Simulation summary

1. orthorhombic TaNbAsP(010) slab (space group No. 44), 5.1 Å film: PET-OMAD-S (machine-learned potential) surface energy 2.67 J m⁻²
2. Cd4Mg2S3Se3 (space group P-3m1), I substituting for S (next to 6 Mg), 1 in 9: revTPSS (remark: doubtful: it includes the strain energy of another functional's geometry) substitution energy 1.04 eV